Simulation summary

| Compound | Symmetry | Functional | k$_{film}$(365 nm) | Film n at 365 nm |
|---|---|---|---|---|
| tetragonal ScNbO$_{4}$ | I4$_{1}$md, tetragonal | r2SCAN with the gap of HSE06, with independent particles | 0.00 | 2.43 |
| monoclinic W$_{23}$Si$_{44}$Bi$_{8}$As$_{2}$ | C2/m, monoclinic | r2SCAN, with independent particles | 2.47 | 3.70 |
| tetragonal Mg$_{2}$VIr$_{3}$ | P4/mmm, tetragonal | r2SCAN, with independent particles | 3.16 | 2.64 |
| Ag3Ru4Te8SBr | P21 | r2SCAN+rVV10 with the gap of HSE06, with independent particles | 2.33 | 3.84 |